DFT results

We ran r²SCAN on Mg2Ga3Al2 (P-1) and found that its volume is 18.2 Å³/atom.